Calculated properties

Q: What does r2SCAN+rVV10 give for a substrate-free HfO2 film 8 cation layers thick, cut parallel to the (112) plane of the tetragonal P42/nmc crystal (hkl for a 3.6 × 3.6 × 5.2 Å cell, 3 O_ads (peroxo) per 36 Å² cell per side) (remark: not checked against measurements; it may have no barrier to the lower form; only metastable; the k-mesh can miss a band edge)?
A: The ionisation potential averaged over the two faces is 7.29 eV, the mean of the top- and bottom-surface EAs is 4.14 eV and the computed band-gap energy (counting any surface states) is 3.14 eV.

Task: estimate the one-shot HSE06 on r2SCAN+rVV10 orbitals and geometries result for a Pca2_1 Hf0.5Zr0.5O2 (001) slab in vacuum (6 cation layers) (polar c axis, alternating Hf/Zr planes, F⁻ and H⁺ added to the positive and negative faces respectively, 1 of each per 26 Å² surface cell) (remark: this method missed its lab check; sensitive to the arrangement of H; the k-mesh can miss a band edge).
Answer: ionization energy (IE) from the bulk VBM at the face with positive polarization charge 7.49 eV and E_vac − E_VBM(bulk) at the negative polar surface 7.50 eV